DFT results

PBEsol+D3 predicts that Li3ClIBr (Cc) (remark: doubtful: it includes the strain energy of another functional's geometry) has a mixing enthalpy with respect to Imm2 Li3ClI2 and Imm2 Li3ClBr2 of 1.586 meV atom⁻¹.